[DFT-PBEsol] NbTaP2 (space group Pc, #7): V/N = 15.5 Å^3/atom
[DFT-PBEsol] Ti2LaNaO6 (space group I-42m, #121), biaxial ε_∥ = -1.2%, (100) plane: V/N = 11.3 Å^3/atom
[AM05] WTiN (space group Cm, #8), biaxial ε_∥ = -2.25%, (001) plane: V/N = 11.6 Å^3/atom
[DFT (LDA)] ZrGe2SiO8 (space group Imm2, #44), at p = 4 GPa: V/N = 9.5 Å^3/atom